First-principles data

According to r²SCAN, TlPdTe (P2$_{1}$3, no. 198) has a heat of formation of -0.29 eV per atom.
At the r2SCAN+rVV10 level, CaIn$_{2}$Te (P4/mmm, no. 123) shows a net spin moment of 0.00 μB/atom.
At the HSE06 level, KTlCl$_{4}$ (I4$_{1}$/a, no. 88) shows a calculated VBM–CBM gap of 3.65 eV.
At the GGA-PBE level, Li2AgPb (Fm-3m) shows a crystallographic density D$_{x}$ of 7.36 g/cc, an energy above the convex hull of competing phases of 17 meV per atom, an energy of cohesion of 2.43 eV per atom and a DOS at the Fermi level of 0.31 per eV per atom.